First-principles data

crystal & space group & system & functional & result \\
\hline
Bi$_4$As$_4$O$_{11}$S & P-1 & - & r2SCAN+D4 & net magnetic moment μ 0.0 Bohr magnetons per atom \\
Fe$_4$Pd$_3$Au & I4/mmm & (101) slab & DFT (r2SCAN) & surface energy per unit area 1.7 J/m2 \\